Computed values

GGA-PBEsol run on AlIn₅P₃As₃ (#8) (remark: doubtful: it includes the strain energy of another functional's geometry) finished: energy of mixing from Al2PAs and In2PAs in the Cm structure = 4.055 meV/atom
PET-OMAD-S (machine-learned potential) run on ordered Al₀.₅In₀.₅P₀.₅As₀.₅ (#8) finished: energy of mixing from Al2PAs and In2PAs in the Cm structure = 1.579 meV/atom